DFT results

ordered In0.25Al0.75P (space group P-43m, cubic), substitutional cobalt on the indium site (Co_In), alloy with ordered site occupancies by r2SCAN (remark: this charge state isn't settled) → Bader charge of the Co atom in charge state 0 0.58 e
BiSbTe3 (space group P2/m, monoclinic), substitutional cobalt on the antimony site (Co_Sb), alloy with ordered site occupancies by r²SCAN+rVV10 (remark: this charge state isn't settled) → Bader charge of the Co atom in charge state 0 0.36 e, Bader charge of the Co atom in charge state -1 0.63 e
CoCl2(10-14) carrying one additional CoCl2 formula unit, added Co atom (originally bonded to 4 Cl) carrying 1 I (the surface has 1 Cl fewer), 1.49 nm² supercell by r²SCAN+rVV10 → q_Bader(Co) 0.98 e, Δz(Co), outward positive 0.23 angstrom, bond length from the Co atom to its nearest bonded surface atom 2.19 angstrom, Nb(Co–surface), remaining 3